{"compound": "Mg in place of one Si atom 5.0 Å below the Ni/Si-terminated NiSi(010) surface", "system": "axes b < a < c", "method": "r²SCAN+rVV10 on rescaled rev-vdW-DF2 geometries", "remark": "the same calculation in rev-vdW-DF2 missed its lab check on pure metals", "Mg_Si defect formation energy with chemical potentials from solid Mg and solid Si [eV]": 0.83}
{"compound": "single bromine atom in place of Si in the top plane of the Si/Ti-terminated C54 TiSi₂ (131) surface", "system": "axes a < b < c, Br relaxes off the site", "method": "RPBE on rescaled rev-vdW-DF2 geometries", "remark": "the same calculation in rev-vdW-DF2 missed its lab check on pure metals", "substitution energy ΔE_sub (Br source: HBr gas minus 0.5 H₂, Si sink: solid Si) [eV]": -1.35, "energy of segregation from the corresponding site 4.6 Å deep to this site (negative if favorable) [eV]": -3.75}